Computed values

hexagonal zirconium (Zr) (P6₃/mmc, no. 194), Na diffusing by the vacancy mechanism, Zr-site substitutional–vacancy pair, vacancy also on the Zr site
functional: r2SCAN
magnetic moment of Na at the transition state: 0 μ_B
V_rel (saddle point): -11.3 Å^3
minimum Na-Zr distance at the transition state: 3.05 Å